Formula  Symmetry  Functional  Result
CsYZnBr6  P312  r²SCAN+rVV10  electron density of states mass 0.81 m_e; effective density of conduction states at 300 K 1.8e+19 per cm³; distance to the next conduction band 1.08 eV; hole mass 4.5 m_e; hole density of states mass 9.7 m_e; effective density of valence states at 300 K 7.5e+20 per cm³
Ba5Sb2OS  #123  r²SCAN+rVV10  distance to the next valence band 0.00 eV